When rhombohedral InGaPAs [R3m, No. 160] ((0001)-plane biaxial strain: +2.4%) is calculated with GFN1-xTB (tight binding), the wavenumber of the lowest-lying optical phonon at the Brillouin zone centre (negative if imaginary) is 38.91 1/cm.